DFT results

clean silver (111) surface, ordered monolayer of the carboxylic acid C12H24O2 (R-COOH → RCOO* + ½ H2, R = undecyl), grafting density 4.63 molecules/nm², 1 per simulation cell
functional: rev-vdW-DF2
gauche defect count of the molecular tails: 0 per cell
avg. no. of bonds to substrate: 3 per molecule
average length of the bonds between the molecule's oxygen and surface silver: 2.34 Å

clean titanium (0001) surface, ordered monolayer of the carboxylic acid C11H5F17O2 (R-COOH → RCOO* + ½ H2, R = 1H,1H,2H,2H-perfluorodecyl), grafting density 2.69 molecules/nm², 1 per simulation cell
functional: rev-vdW-DF2
remark: r2SCAN+rVV10's magnetism here may be an artefact; a carboxylate has bent over, and binds through its carbon too; without spin, though the layer may be magnetic
gauche defect count of the molecular tails: 1 per cell
avg. no. of bonds to substrate: 9 per molecule
average length of the bonds between the molecule's oxygen and surface titanium: 2.10 Å
average length of the bonds between the molecule's carbon and surface titanium: 2.41 Å

bare NiAl(110), ordered monolayer of the phosphonic acid C11H26NO3P (R-PO(OH)2 → RPO3H* + ½ H2, R = 11-aminoundecyl), 4.33 molecules per nm², 1 per cell
functional: rev-vdW-DF2
gauche defect count of the molecular tails: 0 per cell
avg. no. of bonds to substrate: 2 per molecule
average length of the bonds between the molecule's oxygen and surface aluminum: 1.90 Å

adsorbate-free RuO₂(110), ordered monolayer of the sulfonic acid C4H10O3S (R-SO3H → RSO3* + H*, R = butyl, H* on a surface anion), grafting density 2.55 molecules/nm², 1 per simulation cell
functional: rev-vdW-DF2
remark: r2SCAN+rVV10's magnetism here may be an artefact; without spin, though the layer may be magnetic
gauche defect count of the molecular tails: 0 per cell
avg. no. of bonds to substrate: 2 per molecule
average length of the bonds between the molecule's oxygen and surface ruthenium: 2.12 Å

clean rhenium (0001) surface, ordered monolayer of the carboxylic acid C5H10O2 (R-COOH → RCOO* + ½ H2, R = butyl), grafting density 4.36 molecules/nm², 2 per simulation cell
functional: rev-vdW-DF2
gauche defect count of the molecular tails: 0 per cell
avg. no. of bonds to substrate: 2 per molecule
average length of the bonds between the molecule's oxygen and surface rhenium: 2.13 Å

bare Al(111), ordered monolayer of the phosphonic acid C8H19O3P (R-PO(OH)2 → RPO3H* + ½ H2, R = octyl), 4.15 molecules per nm², 2 per cell
functional: rev-vdW-DF2
gauche defect count of the molecular tails: 0 per cell
avg. no. of bonds to substrate: 2 per molecule
average length of the bonds between the molecule's oxygen and surface aluminum: 1.95 Å

clean rhodium (111) surface, ordered monolayer of the carboxylic acid C12H22O2 (R-COOH → RCOO* + ½ H2, R = undec-10-enyl), grafting density 4.02 molecules/nm², 1 per simulation cell
functional: rev-vdW-DF2
gauche defect count of the molecular tails: 0 per cell
avg. no. of bonds to substrate: 2 per molecule
average length of the bonds between the molecule's oxygen and surface rhodium: 2.08 Å

H–Ge(111) (one H on each surface Ge), ordered monolayer of the alkyne C6H10 (Ge-H* + R-C≡CH → Ge-CH=CHR*, R = butyl), grafting density 3.61 molecules/nm², 1 per simulation cell
functional: rev-vdW-DF2
gauche defect count of the molecular tails: 0 per cell
avg. no. of bonds to substrate: 1 per molecule
distance from the adsorbed molecule's C to the surface Ge it is bonded to: 1.96 Å

clean copper (110) surface, ordered monolayer of the thiol C18H38S (R-SH → RS* + ½ H2, R = octadecyl), grafting density 3.72 molecules/nm², 1 per simulation cell
functional: rev-vdW-DF2
remark: without the metal adatoms that real thiolates bind
gauche defect count of the molecular tails: 0 per cell
avg. no. of bonds to substrate: 2 per molecule
average length of the bonds between the molecule's sulfur and surface copper: 2.24 Å

adsorbate-free RuAl(110), ordered monolayer of the amine C8H19N (R-NH2 → RNH2*, R = octyl), grafting density 3.19 molecules/nm², 2 per simulation cell
functional: rev-vdW-DF2
remark: r2SCAN+rVV10's magnetism here may be an artefact
gauche defect count of the molecular tails: 0 per cell
avg. no. of bonds to substrate: 1 per molecule
average length of the bonds between the molecule's nitrogen and surface ruthenium: 2.24 Å

adsorbate-free TiN(100), ordered monolayer of the phosphonic acid C12H24F3O3P (R-PO(OH)2 → RPO3H* + ½ H2, R = 12,12,12-trifluorododecyl), grafting density 3.2 molecules/nm², 2 per simulation cell
functional: rev-vdW-DF2
gauche defect count of the molecular tails: 0 per cell
avg. no. of bonds to substrate: 2 per molecule
average length of the bonds between the molecule's oxygen and surface titanium: 2.09 Å

bare Ta(110), ordered monolayer of the alkyne C10H18 (R-C≡CH → RCC* + ½ H2, R = octyl), 4.35 molecules per nm², 1 per cell
functional: rev-vdW-DF2
gauche defect count of the molecular tails: 0 per cell
avg. no. of bonds to substrate: 6 per molecule
average length of the bonds between the molecule's carbon and surface tantalum: 2.24 Å

bare Au(111), ordered monolayer of the phosphonic acid C10H6F17O3P (R-PO(OH)2 → RPO3* + H2, R = 1H,1H,2H,2H-perfluorodecyl), 2.29 molecules per nm², 1 per cell
functional: rev-vdW-DF2
remark: without the herringbone reconstruction
gauche defect count of the molecular tails: 0 per cell
avg. no. of bonds to substrate: 3 per molecule
average length of the bonds between the molecule's oxygen and surface gold: 2.15 Å

bare TiC(100), ordered monolayer of the thiol C4H10S (R-SH → RS* + ½ H2, R = butyl), 3.57 molecules per nm², 1 per cell
functional: rev-vdW-DF2
gauche defect count of the molecular tails: 0 per cell
avg. no. of bonds to substrate: 3 per molecule
distance from the adsorbed molecule's S to the surface C it is bonded to: 1.81 Å
average length of the bonds between the molecule's sulfur and surface titanium: 2.53 Å

adsorbate-free GaN(101̄0), ordered monolayer of the carboxylic acid C5H10O2 (R-COOH → RCOO* + H*, R = butyl, H* on a surface anion), grafting density 3.04 molecules/nm², 1 per simulation cell
functional: rev-vdW-DF2
gauche defect count of the molecular tails: 0 per cell
avg. no. of bonds to substrate: 2 per molecule
average length of the bonds between the molecule's oxygen and surface gallium: 1.98 Å

bare Ni(111), ordered monolayer of the phosphonic acid C12H27O3P (R-PO(OH)2 → RPO3* + H2, R = dodecyl), 3.85 molecules per nm², 1 per cell
functional: rev-vdW-DF2
gauche defect count of the molecular tails: 0 per cell
avg. no. of bonds to substrate: 3 per molecule
average length of the bonds between the molecule's oxygen and surface nickel: 1.90 Å

clean tungsten (110) surface, ordered monolayer of the carboxylic acid C12H25NO2 (R-COOH → RCOO* + ½ H2, R = 11-aminoundecyl), grafting density 4.04 molecules/nm², 2 per simulation cell
functional: rev-vdW-DF2
remark: a carboxylate has bent over, and binds through its carbon too
gauche defect count of the molecular tails: 0 per cell
avg. no. of bonds to substrate: 4 per molecule
average length of the bonds between the molecule's oxygen and surface tungsten: 2.15 Å
average length of the bonds between the molecule's carbon and surface tungsten: 2.45 Å

clean ruthenium (0001) surface, ordered monolayer of the carboxylic acid C7H5F9O2 (R-COOH → RCOO* + ½ H2, R = 1H,1H,2H,2H-perfluorohexyl), grafting density 2.65 molecules/nm², 1 per simulation cell
functional: rev-vdW-DF2
gauche defect count of the molecular tails: 0 per cell
avg. no. of bonds to substrate: 2 per molecule
average length of the bonds between the molecule's oxygen and surface ruthenium: 2.09 Å

bare β-Ga2O3(010), ordered monolayer of the sulfonic acid C18H38O3S (R-SO3H → RSO3* + H*, R = octadecyl, H* on a surface anion), 2.91 molecules per nm², 2 per cell
functional: rev-vdW-DF2
gauche defect count of the molecular tails: 0 per cell
avg. no. of bonds to substrate: 1.5 per molecule
average length of the bonds between the molecule's oxygen and surface gallium: 1.92 Å